Calculated properties

We ran LAK on r2SCAN geometries on an O atom (neighbours Ga at 1.80 Å (which has 4 O), In at 2.16 Å (5 O), In at 2.25 Å (4 O); 3.26 Å from the defect) at an O vacancy (charge +1; the missing O was bonded to 1 In and 2 Zn; nearest metals In at 1.9 Å, Zn at 2.4 Å, Zn at 2.7 Å, Ga at 3.2 Å and Ga at 3.4 Å) in amorphous InGaZnO4 of low density (4.75 g/cm³) (remark: not checked against measurements; a learned potential made the glass; this form is never the stable one in HSE06) and found that its isotropic ¹⁷O hyperfine constant a_iso is -65.2 MHz, its principal value of A(¹⁷O) with the smallest magnitude is -54.8 MHz, its ¹⁷O hyperfine tensor eigenvalue of second-largest magnitude is -55.4 MHz and its ¹⁷O hyperfine principal value (largest in magnitude) is -85.4 MHz.
We ran LAK on r2SCAN geometries on an O atom (neighbours Ga at 1.95 Å (which has 4 O), In at 2.11 Å (5 O), In at 2.21 Å (5 O), In at 2.35 Å (6 O); 2.15 Å from the defect) at an O vacancy (charge +1; the missing O was bonded to 4 In; nearest metals In at 2.1 Å, In at 2.2 Å, In at 2.4 Å, In at 2.5 Å and Ga at 3.4 Å) in non-crystalline In-Ga oxide of metal composition In:Ga = 2:1 (remark: not checked against measurements; a learned potential made the glass; it may ionize in a larger cell; this form is never the stable one in HSE06) and found that its isotropic ¹⁷O hyperfine constant a_iso is -73.8 MHz, its principal value of A(¹⁷O) with the smallest magnitude is -66.9 MHz, its ¹⁷O hyperfine tensor eigenvalue of second-largest magnitude is -67.0 MHz and its ¹⁷O hyperfine principal value (largest in magnitude) is -87.4 MHz.